Simulation summary

cubic SrTiO3 (Pm-3m) with La on 12.5% of the Sr sites (2.1×10²¹ cm⁻³), periodic array of neutral dopants, at the undoped r2SCAN lattice, no spin-orbit coupling by LAK on r2SCAN geometries (remark: the same calculation in HSE06 missed its lab check; forms that distort the whole host were lower) → Fermi level above the valence band edge 2.933 eV, optical effective mass of the electrons 0.846 m_e, unscreened plasma energy 1.85 eV
Zn2SnO4 (P4122) with 6.25% Zr substitution for Zn (1.5×10²¹ cm⁻³), periodic array of neutral dopants, site beside 6 O, at the undoped r2SCAN lattice, site symmetry 2, no spin-orbit coupling by HSE06 on r2SCAN geometries (remark: this method missed its lab check; another form is close in energy, and other methods may prefer it) → Fermi level above the valence band edge 4.971 eV, rise of the absorption edge 1.746 eV, optical effective mass of the electrons 0.590 m_e, unscreened plasma energy 2.69 eV
Zn2SnO4 (P4122) with Sb on 25% of the Sn sites (3.1×10²¹ cm⁻³), periodic array of neutral dopants, at the undoped r2SCAN lattice, no spin-orbit coupling by r2SCAN (remark: the same calculation in HSE06 missed its lab check) → Fermi level above the valence band edge 3.553 eV, rise of the absorption edge 1.547 eV, optical effective mass of the electrons 0.636 m_e, unscreened plasma energy 2.59 eV
Zn2SnO4 (P4122) with 12.5% In substitution for Zn (3.1×10²¹ cm⁻³), periodic array of neutral dopants, site beside 4 O, at the undoped r2SCAN lattice, site symmetry 2, no spin-orbit coupling by HSE06 on r2SCAN geometries (remark: this method missed its lab check; another form is close in energy, and other methods may prefer it; the Fermi level is uncertain) → Fermi level above the valence band edge 4.706 eV, rise of the absorption edge 1.480 eV
orthorhombic MgZnO2 (Pmc2₁) doped with Sb at 3.12% of the Zn sites, i.e. 6.6×10²⁰ Sb per cm³, ordered alloy, periodic array of neutral dopants, at the undoped r2SCAN lattice, site symmetry m, no spin-orbit coupling by TASK on r2SCAN geometries (remark: the same calculation in HSE06 missed its lab check; another form is close in energy, and other methods may prefer it) → Fermi level above the valence band edge 4.463 eV, rise of the absorption edge 0.691 eV, optical effective mass of the electrons 0.551 m_e, unscreened plasma energy 1.29 eV
InN (P63mc) with Sn on 2.78% of the In sites (8.9×10²⁰ cm⁻³), periodic array of neutral dopants, at the undoped r2SCAN lattice, no spin-orbit coupling by TASK on r2SCAN geometries (remark: the same calculation in HSE06 missed its lab check) → Fermi level above the valence band edge 2.052 eV, rise of the absorption edge 1.630 eV, optical effective mass of the electrons 0.391 m_e, unscreened plasma energy 1.77 eV
MgZnO2 (Pmc21) with Sb on 3.12% of the Mg sites (6.6×10²⁰ cm⁻³), ordered alloy, periodic array of neutral dopants, at the undoped r2SCAN lattice, no spin-orbit coupling by LAK on r2SCAN geometries (remark: the same calculation in HSE06 missed its lab check) → Fermi level above the valence band edge 3.597 eV, rise of the absorption edge 0.748 eV, optical effective mass of the electrons 0.516 m_e, unscreened plasma energy 1.33 eV
heavily selenium-doped 3C-SiC (F-43m, doping concentration 1.5×10²¹ cm⁻³, 3.12% Si-site substitution), periodic array of neutral dopants, at the undoped r2SCAN lattice, site symmetry -43m, no spin-orbit coupling by TASK on r2SCAN geometries (remark: the same calculation in HSE06 missed its lab check; another form is close in energy, and other methods may prefer it; the Fermi level is uncertain) → Fermi level above the valence band edge 2.758 eV
cubic ZnS (F-43m) doped with Br on 1.56% of the S sites (4.0×10²⁰ cm⁻³), periodic array of neutral dopants, at the undoped r2SCAN lattice, no spin-orbit coupling by r2SCAN (remark: the same calculation in HSE06 missed its lab check) → Fermi level above the valence band edge 3.413 eV, rise of the absorption edge 0.771 eV, optical effective mass of the electrons 0.362 m_e, unscreened plasma energy 1.23 eV